6-MnP4 (P-1), (001) surface, ending in P over P and Mn / r2SCAN / specific surface energy 1.0 J/m^2
ZnSe (zinc(II) selenide) (R3m), (11-20)-oriented surface, ZnSe-terminated, with ZnSe beneath / r2SCAN / specific surface energy 0.4 J/m^2 [experiment: ZnSe (F-43m): surface energy = 0.6 J/m² ((110) face, fracture energy, fracture experiments)]
rock-salt ScSe (Fm-3m), (110) surface, ending in ScSe over ScSe / r2SCAN / specific surface energy 0.9 J/m^2
ScTaO4 (scandium tantalate) (Pnc2), (0 1 0)-oriented surface, O-terminated, with O and ScTa beneath / r2SCAN / specific surface energy 1.8 J/m^2
Y4Ni6Al23 (C2/m), (010) surface, ending in Y4Ni6Al23 over Y4Ni6Al23 / r2SCAN / specific surface energy 1.5 J/m^2
(2 1 0)-oriented NiNbGe surface (Pnma), Ge-terminated, with Nb beneath / r2SCAN / specific surface energy 2.0 J/m^2
(2 0 1)-oriented AgCu7 surface (Cmmm), AgCu7-terminated, with AgCu7 beneath / r2SCAN / specific surface energy 1.4 J/m^2
NbH (Cccm), (111) surface, ending in H over 2 Nb / r2SCAN / specific surface energy 2.0 J/m^2
(0 1 0)-oriented CrB-type strontium monogermanide surface (Cmcm), Sr-terminated, with Ge beneath / r2SCAN / specific surface energy 0.4 J/m^2
Ca2ZnSi3 (Fmmm), (111) surface, ending in ZnSi over 2 Ca / r2SCAN / specific surface energy 0.8 J/m^2
(1 0 0)-oriented Al12W surface (Im-3), terminated by 4 Al, with WAl4 beneath / r2SCAN / specific surface energy 1.3 J/m^2
(0 1 0)-oriented VTa2F12 surface (P-1), terminated by half a layer of F, with Ta, half a layer of F and V beneath / r²SCAN+U+rVV10 / specific surface energy 0.3 J/m^2
(1 0 0)-oriented InBa4O surface (Cmcm), InBa4O-terminated, with InBa4O beneath / r²SCAN+rVV10 / specific surface energy 0.5 J/m^2
(0 1 0)-oriented β-iron tetraphosphide surface, FeP2-terminated, with 2 P beneath / r2SCAN / specific surface energy 1.6 J/m^2
(0 1 0)-oriented Sn2Ca5As6 surface (Pbam), Ca-terminated, with As beneath / r²SCAN+rVV10 / specific surface energy 0.8 J/m^2
(0 0 1)-oriented stannite CdCu2SiTe4 surface (I-42m), terminated by half a layer of Cu, with 2 Te beneath / r²SCAN+rVV10 / specific surface energy 0.5 J/m^2
(1 0 1)-oriented Cu2CaP2 surface (I4/mmm), P-terminated, with Cu beneath / r2SCAN / specific surface energy 0.7 J/m^2
(0 0 1)-oriented Sn2La surface (Cmmm), terminated by half a layer of Sn, with La2Sn beneath / r2SCAN / specific surface energy 1.0 J/m^2
Ca2Ni3O8 (C2/m), (110) surface, ending in O over O and Ca / r²SCAN+U / specific surface energy 1.2 J/m^2
LaAuSe2 (Pbcm), (110) surface, ending in 2 Se over LaSe / r²SCAN+rVV10 / specific surface energy 0.7 J/m^2
(10-10)-oriented Fe5Si surface (P-3m1), terminated by 2 Fe, with FeSi beneath / r2SCAN / specific surface energy 2.5 J/m^2
ScRu2 (P63/mmc), (10-11) surface, ending in half a plane of Ru over ScRu / r2SCAN / specific surface energy 2.3 J/m^2
(1 0 -1)-oriented PrKSiS4 surface (P21), Pr-terminated, with S beneath / r²SCAN+rVV10 / specific surface energy 0.5 J/m^2
(01-12)-oriented delafossite palladium cobaltate surface, O-terminated, with CoPd beneath / r²SCAN+U / specific surface energy 1.5 J/m^2